First-principles data

We ran r2SCAN ΔSCF on HSE06 geometries on an O atom (bonded to 3 Hf at 2.04 to 2.18 Å; 2.2 Å from the defect's centre; 2.9 Å into the amorphous HfO2 from the SiO2/HfO2 interface nearest the channel's upper face) at an O vacancy (charge +2; 1.1 Å into the amorphous HfO2 from the SiO2/HfO2 interface nearest the channel's upper face) in a stack of HfO2/SiO2/Si(001) (remark: atoms' shifts narrowly missed their lab check; one small model of the interface; includes a wider rearrangement of the stack; a final state kept from drawing electrons into an empty level; includes this model's interface dipole) and found that its O 1s CLS vs. the average BE in the interior of the defect-free a-SiO2 layer atop the channel is -0.88 eV.
When N on O's site next to Ti on Zr's site in monoclinic ZrO2 (P21/c) (charge +3, on the O site with 3 Zr at 2.05 to 2.16 Å, atom: O with 1 N at 1.46 Å, 1 Ti at 1.98 Å and 2 Zr at 2.43 to 2.75 Å, 1.5 Å from the defect) is calculated with r2SCAN ΔSCF (remark: such values missed their lab check), the O 1s binding energy shift with respect to the corresponding site in the pristine bulk is 2.89 eV, the ΔEB(O 1s) relative to the perfect-crystal O site average is 2.67 eV, the initial-state O 1s binding-energy shift with respect to the corresponding site in the pristine crystal is 2.91 eV and the ΔEB(O 1s) due to final-state effects (vs. the same site in the pristine host) is -0.02 eV.
We ran LAK ΔSCF on r2SCAN geometries on an O atom (neighbours Zn at 1.99 Å (which has 4 O), In at 2.09 Å (6 O), In at 2.11 Å (4 O), In at 2.22 Å (6 O); 3.51 Å from the defect) at an O vacancy (charge 0; the missing O was bonded to 3 In; nearest metals In at 1.7 Å, In at 2.1 Å, In at 3.4 Å, In at 3.6 Å and In at 3.8 Å) in amorphous In-Zn oxide (In:Zn = 2:1) (remark: not checked against measurements; a learned potential made the glass; it may ionize in a larger cell) and found that its O 1s core-level shift (CLS) from the mean O binding energy in the pristine film is -0.23 eV.
When an O atom (neighbours In at 2.10 Å (which has 5 O), In at 2.12 Å (5 O), In at 2.18 Å (6 O), In at 2.54 Å (6 O)) in In-Zn-O in the amorphous phase (In:Zn at. ratio 5:1) (defect-free, melt-quenched sample 4) is calculated with LAK ΔSCF on r2SCAN geometries (remark: not checked against measurements; a learned potential made the glass), the O 1s core-level shift (CLS) from the mean O binding energy in the pristine film is -0.25 eV.
We ran HSE06 ΔSCF on r2SCAN geometries on an O atom (neighbours Ga at 1.81 Å (which has 4 O), In at 2.19 Å (5 O), In at 2.37 Å (7 O); 2.48 Å from the defect) at an O vacancy holding two H (charge 0; as two H on metals; the missing O was bonded to 2 In and 2 Ga; nearest metals Ga at 1.8 Å, In at 2.3 Å, Ga at 2.5 Å, In at 2.6 Å and Ga at 3.5 Å) in amorphous In-Ga oxide (In:Ga = 3:1) (remark: not checked against measurements; a learned potential made the glass) and found that its O 1s core-level shift (CLS) from the mean O binding energy in the pristine film is -0.60 eV.
When an O atom (in C4H12NO3Si; bonded to H and O; donating an H bond to O) of the adsorbed product of the step O-SiH2(NEt2)* + O3 → O-SiH(NEt2)(OOOH)* (earlier: SiH2(NEt2)2 binds at O-H and loses NEt2 as HNEt2) on (101) surface of α-cristobalite SiO2 with a single-silanol density of 4.9 nm⁻² (coverage 0.61 × 10¹⁴ cm⁻²) is calculated with r2SCAN ΔSCF on r2SCAN+rVV10 geometries (remark: not checked against measurements; the product may have lower forms; less sure, as electrons probably drifted into a level that the hole pulls down), the BE(O 1s) − BE(O 1s, O bonded to O in O3 gas) is -1.90 eV and the O 1s final-state shift with respect to O bound to O in gas-phase O3 is -1.26 eV.
When an O atom (neighbours Ga at 1.82 Å (which has 4 O), Ga at 1.83 Å (4 O), Ga at 2.18 Å (5 O); 2.43 Å from the defect) at an O vacancy (charge +2; the missing O was bonded to 3 Ga; nearest metals Ga at 1.9 Å, Ga at 2.1 Å, Ga at 2.4 Å, Ga at 3.5 Å and Ga at 3.5 Å) in glassy Ga2O3 is calculated with HSE06 ΔSCF on r2SCAN geometries (remark: not checked against measurements; a learned potential made the glass; without the cell's charged background, about 0.2 eV higher per unit of positive charge), the O 1s core-level shift (CLS) from the mean O binding energy in the pristine film is 0.01 eV.
We ran HSE06 ΔSCF on an O atom (bonded to 2 Si at 1.58 to 1.74 Å with an angle of 141°; 2.7 Å from the defect's centre; 2.5 Å into the amorphous SiO2 from the Si0.75Ge0.25/SiO2 interface at the channel's upper face) at a Si dangling bond (backed by one Ge, one O and one Si) with added O (charge -1; 0.3 Å into the amorphous SiO2 from the Si0.75Ge0.25/SiO2 interface at the channel's upper face) in a stack of HfO2/SiO2 on strained Si0.75Ge0.25(001) lattice-matched in plane to Si (remark: atoms' shifts narrowly missed their lab check; one small model of the interface; the alloy is an ordered stand-in) and found that its EB(O 1s, with defect) − EB(O 1s, same atom without defect) is -1.74 eV.
We ran PBEsol ΔSCF on HSE06 geometries on an O atom (bonded to 1 O at 1.46 Å and 2 Al at 1.87 to 1.90 Å; bonded to the added O; 3.4 Å into the amorphous Al2O3 from the interface) at interstitial O (charge 0; 2.9 Å into the amorphous Al2O3 from the interface) in a stack of a-Al2O3-coated a-InGa3Zn2O8 (remark: atoms' shifts narrowly missed their lab check; one small model of the interface; includes a wider rearrangement of the stack; a final state kept from drawing electrons into an empty level) and found that its EB(O 1s, with defect) − EB(O 1s, same atom without defect) is 2.46 eV, its ΔEB^initial(O 1s) vs. the same atom without the defect is 2.80 eV and its core-hole screening contribution to the O 1s shift with respect to the same atom in the absence of the defect is -0.34 eV.
We ran PBEsol ΔSCF on HSE06 geometries on an O atom (bonded to 3 Hf at 2.00 to 2.21 Å; 3.5 Å from the defect's centre; 4.4 Å into the amorphous Hf0.5Zr0.5O2 from the interface) at interstitial H (charge -1; 3.0 Å into the amorphous Hf0.5Zr0.5O2 from the interface) in a stack of amorphous Hf0.5Zr0.5O2 on amorphous SiO2 (remark: atoms' shifts narrowly missed their lab check; one small model of the interface) and found that its O 1s binding energy shift relative to the average inside the defect-free amorphous Hf0.5Zr0.5O2 is -0.45 eV, its initial-state contribution to the O 1s core-level shift relative to the mean line position inside defect-free amorphous Hf0.5Zr0.5O2 is -0.56 eV and its final-state relaxation component of the oxygen 1s photoemission shift from the average line inside the amorphous Hf0.5Zr0.5O2 before the defect is introduced is 0.11 eV.
When an O atom (bonded to 2 Hf at 2.01 to 2.63 Å, 1 Zr at 2.13 Å and 1 La at 2.26 Å; bonded to the added La; 4.0 Å into the orthorhombic Hf0.5Zr0.5O2 from the electrode's outer plane that the polarization points away from) at La on Zr's site (2.9 Å into the orthorhombic Hf0.5Zr0.5O2 from the electrode's outer plane that the polarization points away from) in a stack of TiN(111)–orthorhombic Hf0.5Zr0.5O2–TiN(111) sandwich structure with its oxygen content raised by 5.6 atoms/nm² is calculated with r2SCAN ΔSCF (remark: atoms' shifts narrowly missed their lab check; one small model of the interface; the oxide has a head-to-head domain wall; the shift's zero is unsure by a few tenths of an eV), the ΔEB(O 1s) relative to the mean defect-free o-Hf0.5Zr0.5O2 line at 3–5.5 Å from the metal is -0.67 eV.
We ran PBEsol ΔSCF on r2SCAN geometries on the F–Si complex (FO–SiY) in C-type yttrium oxide (charge 0, on the Y site with 6 O at 2.25 to 2.33 Å, atom: O with 1 Si at 1.71 Å and 3 Y at 2.42 to 2.52 Å, 1.7 Å from the defect) (remark: such values missed their lab check) and found that its O 1s binding energy shift with respect to the pristine bulk is 0.82 eV.
We ran HSE06 ΔSCF on an O atom (bonded to 2 Si at 1.61 to 1.63 Å with an angle of 171°; 2.7 Å from the defect's centre; 1.4 Å into the amorphous SiO2 from the interface at the C face (000-1) of 4H-SiC) at a C dangling bond (backed by three Si) with added F (charge 0; 0.2 Å into the 4H-SiC from the interface at the C face (000-1) of 4H-SiC) in a stack of SiO2/4H-SiC structure (polar faces) after nitridation (remark: atoms' shifts narrowly missed their lab check; one small model of the interface) and found that its EB(O 1s, with defect) − EB(O 1s, same atom without defect) is -0.19 eV.
We ran PBEsol ΔSCF on HSE06 geometries on an O atom (bonded to 1 H at 0.99 Å and 2 Hf at 2.19 Å; bonded to the added H; 6.0 Å into the amorphous HfO2 from the other interface) at interstitial H (charge +1; 5.8 Å into the amorphous HfO2 from the interface) in a stack of a-HfO2-coated a-SiO2 (remark: atoms' shifts narrowly missed their lab check; one small model of the interface) and found that its EB(O 1s, with defect) − EB(O 1s, same atom without defect) is 1.17 eV, its ΔEB^initial(O 1s) vs. the same atom without the defect is 0.59 eV and its core-hole screening contribution to the O 1s shift with respect to the same atom in the absence of the defect is 0.58 eV.
We ran r2SCAN ΔSCF on r2SCAN+rVV10 geometries on an O atom (bonded to C and Ti) of intact adsorbed Ti(OMe)4 on hydroxylated monoclinic HfO2(-111), with 2.3 terminal OH and 2.3 bridging OH per nm² (coverage 0.76 per nm²) (remark: not checked against measurements; a bond of the surface opens) and found that its core-level O 1s binding-energy shift (relative to O bonded to C and Ti in gaseous Ti(OMe)4) is 0.58 eV, its initial-state part of the O 1s shift (relative to O bonded to C and Ti in gaseous Ti(OMe)4) is 1.78 eV and its final-state (screening) part of the O 1s shift (relative to O bonded to C and Ti in gaseous Ti(OMe)4) is -1.20 eV.
We ran PBEsol ΔSCF on r2SCAN+rVV10 geometries on an O atom (bonded to H and C, and to Al of the surface) of intact adsorbed phenol on bare NiAl(110) (coverage 1.08 per nm²) (remark: not checked against measurements) and found that its core-level O 1s binding-energy shift (relative to O bonded to H and C in gaseous phenol, after adding the adsorbate-free surface's work function) is -0.75 eV.
We ran r2SCAN ΔSCF on an O atom (of a hydroxyl; neighbours In at 2.21 Å (which has 5 O), In at 2.39 Å (5 O), In at 2.41 Å (5 O); H at 0.968 Å; 0.97 Å from the defect) at interstitial H (charge -1; as a hydroxyl; nearest metals In at 2.6 Å, In at 2.7 Å, In at 2.7 Å, In at 2.7 Å and In at 2.7 Å) in amorphous oxide with a metal composition of In:Ga:Zn = 4:1:1 (remark: a learned potential made the glass; the structure isn't a minimum in HSE06; it may ionize in a larger cell; metals trap two of the electrons, and in HSE06 such forms are almost never as stable as charge +1; without the cell's charged background, about 0.2 eV higher per unit of positive charge) and found that its O 1s core-level shift (CLS) from the mean O binding energy in the pristine film is 1.31 eV.
When an O atom (bonded to 1 Al at 1.82 Å and 2 Zr at 2.08 to 2.13 Å; 2.5 Å from the defect's centre; at the interface) at an O vacancy (charge 0; 1.8 Å into the amorphous ZrO2 from the interface) in a stack of amorphous ZrO2 on amorphous Al2O3 is calculated with PBEsol ΔSCF on HSE06 geometries (remark: atoms' shifts narrowly missed their lab check; one small model of the interface), the O 1s binding energy shift relative to the average inside the defect-free amorphous ZrO2 is 0.27 eV, the initial-state contribution to the O 1s core-level shift relative to the mean line position inside defect-free amorphous ZrO2 is 0.11 eV and the final-state relaxation component of the oxygen 1s photoemission shift from the average line inside the amorphous ZrO2 before the defect is introduced is 0.16 eV.
When an O atom (bonded to 2 Hf at 1.89 to 2.12 Å and 1 Ta at 2.22 Å; 3.1 Å from the defect's centre; 2.0 Å into the monoclinic HfO2(001) from the electrode's outer plane) at Cl on O's site (2.2 Å into the monoclinic HfO2(001) from the electrode's outer plane) in a stack of monoclinic HfO2(001) slab confined between the (001) faces of two TaN electrodes is calculated with LAK ΔSCF on r2SCAN geometries (remark: atoms' shifts narrowly missed their lab check; one small model of the interface; the stack has a lower, rebuilt form; the shift's zero is unsure by a few tenths of an eV), the O 1s XPS chemical shift relative to the average binding energy 3–5.5 Å from the metal electrode in defect-free monoclinic HfO2(001) is 0.06 eV.
When an O atom (of a hydroxyl; neighbours Ga at 1.93 Å (which has 4 O), In at 2.28 Å (7 O); H at 1.003 Å; 1.0 Å from the defect) at interstitial H (charge -1; as a hydroxyl; nearest metals Ga at 2.4 Å, In at 2.6 Å, Ga at 2.7 Å, Ga at 2.8 Å and Ga at 3.1 Å) in In-Ga-O in the amorphous phase (In:Ga at. ratio 1:2) is calculated with LAK ΔSCF on r2SCAN geometries (remark: a learned potential made the glass; metals trap two of the electrons, and in HSE06 such forms are almost never as stable as charge +1; includes a lasting rearrangement of the glass; without the cell's charged background, about 0.2 eV higher per unit of positive charge), the O 1s core-level shift (CLS) from the mean O binding energy in the pristine film is 0.94 eV.
When the O atom (of those within 4 Å) whose 1s level changes most at an O vacancy (charge 0) in Ga-Zn-O in the amorphous phase (Ga:Zn at. ratio 5:1) is calculated with LAK ΔSCF on r2SCAN geometries (remark: not checked against measurements; a learned potential made the glass; some sites include a lasting rearrangement of the glass), the O 1s ⟨ΔEb⟩ over 32 sites (zero at the mean O binding energy of the film without defects) is -0.40 eV, the O 1s core-level binding energy shift relative to the O average in the defect-free film (minimum over 32 sites) is -1.39 eV, the O 1s chemical shift with respect to the average O 1s binding energy in the defect-free film, highest of 32 sites is 0.46 eV, the site-to-site variation (1σ) in the O 1s core-level shift across 32 sites is 0.53 eV, the avg. ΔBE(O 1s) (3 sites bonded to 2 Ga, vs. mean O BE of the defect-free film) is -0.97 eV and the mean O 1s binding-energy shift of the 14 sites coordinated by 2 Ga and 1 Zn, referenced to the mean for O in the defect-free film is -0.30 eV.
We ran r2SCAN ΔSCF on an O atom (neighbours In at 2.08 Å (which has 6 O), In at 2.11 Å (6 O), In at 2.13 Å (5 O); 2.84 Å from the defect) at an O vacancy holding one H (charge -1; as H on metal; the missing O was bonded to 2 In and 1 Ga; nearest metals In at 1.9 Å, In at 2.0 Å, Ga at 2.8 Å, In at 3.4 Å and In at 3.4 Å) in In-Ga-O in the amorphous phase (In:Ga at. ratio 2:1) (remark: not checked against measurements; a learned potential made the glass; it may ionize in a larger cell; metals trap two of the electrons, and in HSE06 such forms are almost never as stable as charge +1; includes a lasting rearrangement of the glass; without the cell's charged background, about 0.2 eV higher per unit of positive charge) and found that its O 1s core-level shift (CLS) from the mean O binding energy in the pristine film is -0.67 eV.
When an O atom (bonded to 2 Si at 1.60 to 1.62 Å with an angle of 159°; 3.9 Å from the defect's centre; 1.9 Å into the amorphous SiO2 from the interface) at a Si dangling bond (backed by three Si, a centre of the Pb family) (charge -1; 0.6 Å into the Si from the interface) in a stack of Si(111) with an overlayer of SiO2 (model 2) is calculated with PBEsol ΔSCF on HSE06 geometries (remark: atoms' shifts narrowly missed their lab check; one small model of the interface), the O 1s binding energy shift relative to the average inside the defect-free amorphous SiO2 is -0.90 eV, the initial-state contribution to the O 1s core-level shift relative to the mean line position inside defect-free amorphous SiO2 is -0.37 eV and the final-state relaxation component of the oxygen 1s photoemission shift from the average line inside the amorphous SiO2 before the defect is introduced is -0.53 eV.
We ran HSE06 ΔSCF on an O atom (bonded to 2 Si at 1.60 to 1.64 Å with an angle of 156°; 2.4 Å from the defect's centre; 1.5 Å into the amorphous SiO2 from the interface at the N face (000-1) of GaN) at interstitial H (charge +1; 0.1 Å into the amorphous SiO2 from the interface at the N face (000-1) of GaN) in a stack of SiO2/GaN structure with polar interfaces (remark: atoms' shifts narrowly missed their lab check; one small model of the interface) and found that its EB(O 1s, with defect) − EB(O 1s, same atom without defect) is 1.34 eV.